First-principles data

[GGA-PBE] CsRbH4P2O8 in No. 6: average distance between Cs and its 17 nearest neighbours = 3.357 Å, average distance between Rb and its 17 nearest neighbours = 3.367 Å